First-principles data

Ru2BaGeP (space group I4mm)
functional: DFT-PBEsol
formation energy: -0.7 eV per atom

Nb4Si3GeS4 (space group I-42m)
functional: DFT (LDA)
remark: doubtful: it includes the strain energy of another functional's geometry
formation energy: -0.8 eV per atom

SrCaMgAsBi (space group Cmc21)
functional: DFT (r2SCAN)
formation energy: -1.1 eV per atom

IrW3 (space group Pm-3n)
functional: SevenNet-0 (machine-learned potential)
formation energy: -0.2 eV per atom